Calculated properties

## L12 LaSn3 (space group Pm-3m)
GGA-PBE results
density: 7.366 g/cc
average nearest-neighbor distance ⟨d_NN⟩: 3.404 Å
a: 4.815 Å
average distance from Sn to its 12 nearest neighbors: 3.404 Å
expt.: a = 4.768 Å (powder, 293 K, X-ray diffraction)

## SnC (11-20) surface (space group P3m1), film 5.4 angstroms in thickness
GGA-PBE results
N(E) within ~0.2 eV of E_F: 0.449 states/eV per atom